First-principles data

r²SCAN gives TiMo2Si2C5 (#160) a minimum optical phonon frequency ω_min at the Γ point (imaginary modes negative) of 59.96 1/cm. PET-OMat-S (machine-learned potential) predicts that ordered Sn0.5Ge0.125Si0.375 (#160) has a minimum optical phonon frequency ω_min at the Γ point (imaginary modes negative) of 21.26 1/cm. r²SCAN predicts that Nb2Ga (I4/mmm) has a minimum optical phonon frequency ω_min at the Γ point (imaginary modes negative) of 180.2 1/cm. PET-OMAD-S (machine-learned potential) predicts that NaSrSb (F-43m) has a minimum optical phonon frequency ω_min at the Γ point (imaginary modes negative) of 125.2 1/cm.